Simulation summary

r2SCAN gives NbV$_{4}$Sn in F$\bar{4}$3m a magnetic moment per atom of 0.2 μ_B/atom.
r2SCAN gives Ca$_{2}$ZnAl$_{7}$ in P$\bar{4}$m2 a stiffness coefficient c$_{11}$ of 91.3 GPa, a stiffness coefficient c$_{12}$ of 50.3 GPa, a stiffness coefficient c$_{13}$ of 32.7 GPa, a stiffness coefficient c$_{33}$ of 150 GPa, a stiffness coefficient c$_{44}$ of 36.8 GPa and a stiffness coefficient c$_{66}$ of 31.3 GPa.
r2SCAN+rVV10 gives Ge$_{5}$As$_{2}$Te$_{8}$ in C2/m a per-atom electron population of the occupied As(4p) states of 3.1, a centroid of the occupied As 4p PDOS (E$_{F}$ = 0) of -3.90 eV, a per-atom electron population of the occupied Te(5s) states of 1.8, a centroid of the occupied Te 5s PDOS (E$_{F}$ = 0) of -11.27 eV, a per-atom electron population of the occupied Te(5p) states of 4.1 and a centroid of the occupied Te 5p PDOS (E$_{F}$ = 0) of -2.95 eV.
r2SCAN+rVV10 gives AmBrCl in Pnma a net magnetization of 1.05 T.
r2SCAN+rVV10 predicts that TlGaPaCl$_{6}$ in P$\bar{3}$1c has a net magnetization of 0.039 T.
r2SCAN+rVV10 predicts that the 193Ir Mössbauer spectrum of BaCaIrGa in R3m has an isomeric shift of iridium referred to Ir metal of 1.26 mm/s.
r2SCAN+U gives VSb$_{4}$O$_{12}$ in P1 a per-atom electron population of the occupied V(3d) states of 2.9, a normalized first moment of the occupied V 3d projected density of states about the VBM of -3.14 eV, a per-atom electron population of the occupied Sb(5s) states of 0.7, a normalized first moment of the occupied Sb 5s projected density of states about the VBM of -8.76 eV, a per-atom electron population of the occupied Sb(5p) states of 1.1 and a normalized first moment of the occupied Sb 5p projected density of states about the VBM of -5.41 eV.
r2SCAN predicts that BaSr2Ga4 in Immm has a λ at the reflectance dip of 530 nm and a reflectivity at the dip wavelength of 39 %.
r2SCAN+rVV10 gives C2H9AgN2O2 in P2_1/c an electron effective mass for density of states calculations of 0.83 m_0, a conduction-band effective DOS at room temperature of 1.9e+19 per cm³, a splitting between the lowest and second-lowest conduction bands of 0.55 eV, a hole effective mass of 1.4 m_0, a density-of-states mass m$_{d}$* for holes of 4.9 m_0 and a valence band effective density of states N$_{v}$ at room temperature of 2.7e+20 per cm³.
r2SCAN+SOC gives C$_{46}$H$_{26}$Cl$_{6}$ in P$\bar{1}$ a valence-band spin splitting of 0.00 meV, a linear-in-k valence-band spin-splitting parameter of 0.00 eV Å, an energy separation of the spin-split conduction bands of 0.00 meV and a linear spin-splitting coefficient of the conduction band of 0.00 eV Å.
r2SCAN+SOC predicts that Na$_{2}$CrO$_{4}$·4H$_{2}$O in P2$_{1}$/c has a r²SCAN energy gap with spin-orbit interaction of 3.53 eV.
r2SCAN+rVV10 predicts that Tl2MnGeSe4 in I-42m has an atomic volume of 26 Å³ per atom.
r2SCAN+U shifted to the HSE06 gap gives KGaUCl$_{6}$ in P$\bar{3}$1c a long-wavelength refractive index of 1.72, an optical permittivity ε$_{opt}$ of 2.96, a RI at 589 nm of 1.76, a Δn (long-wavelength limit) of 0.053, a birefringence Δn at 589 nm of 0.063 and a reciprocal dispersive power of 26.
r2SCAN shifted to the HSE06 gap predicts that Na2W4O13 in C2/m has a threshold energy for direct absorption of 1 per micrometer of 3.48 eV, a computed offset of the absorption onset above the band gap of 0.93 eV, a threshold energy for direct absorption of 10 per micrometer of 3.54 eV, an optical absorption coefficient for vertical transitions at a wavelength of 589 nm of 0.00 per μm and an ideal PCE at 0.5 μm absorber thickness (direct transitions only) of 1.0 %.
r2SCAN predicts that Sc$_{6}$P$_{2}$SeS$_{3}$ in C2/m has a V$_{zz}$ at the P nucleus of 0.19 ×10²¹ V/m², a (V$_{xx}$ − V$_{yy}$)/V$_{zz}$ at the P site of 0.41, a V$_{zz}$ at the Se nucleus of 1.00 ×10²¹ V/m² and a (V$_{xx}$ − V$_{yy}$)/V$_{zz}$ at the Se site of 0.70.
r2SCAN+U gives SrInPuBr6 in P-31c a magnetic moment per atom of 0.6 μ_B/atom.
r2SCAN gives Li2BaPa2O7 in I4/mmm an abs(C$_{Q}$) for Ba of 11.3 MHz, a highest NQR transition frequency for Ba of 5.64 MHz, a V$_{zz}$ at the Pa nucleus of 4.27 ×10²¹ V/m² and a (V$_{xx}$ − V$_{yy}$)/V$_{zz}$ at the Pa site of 0.00.
r2SCAN predicts that Y2Pd4ZnSn3 in P-4m2 has a real permittivity ε′ at 633 nm of -5.2 and an ε$_{2}$ at 633 nm of 8.9.
r2SCAN gives PtCuAg in P3m1 a volume-specific absorption cross-section σ$_{abs}$/V of a small sphere in H₂O (400–700 nm) of 21 μm²/μm³ and a volume-specific absorption cross-section σ$_{abs}$/V of a small sphere in H₂O (700–1350 nm) of 3.5 μm²/μm³.
r2SCAN gives Ni$_{6}$InAl in P4/mmm an average Bader volume per Ni atom of 12.6 Å3, an average Bader volume per In atom of 13.9 Å3 and an average Bader volume per Al atom of 5.1 Å3.
r2SCAN predicts that FeNi2PdN in P4/mmm has a net magnetization of 0.92 T and a spin polarisation at the Fermi level of -61 %.
r2SCAN predicts that Ag$_{2}$Pd$_{14}$Te$_{9}$ in I4/m has a density of states at the Fermi level of 0.37 per eV per atom.
r2SCAN+rVV10 predicts that CsRbAl$_{2}$Br$_{8}$ in R$\bar{3}$ has a minimum Al–Br interatomic distance of 2.30 Å, a minimum Rb–Br interatomic distance of 3.44 Å and a minimum Cs–Br interatomic distance of 3.71 Å.
r2SCAN+rVV10 shifted to the HSE06 gap gives RbPuBrCl3 in C2/m a long-wavelength refractive index of 1.74, an optical permittivity ε$_{opt}$ of 3.02, a RI at 589 nm of 1.77, a Δn (long-wavelength limit) of 0.032, a birefringence Δn at 589 nm of 0.041 and a reciprocal dispersive power of 34.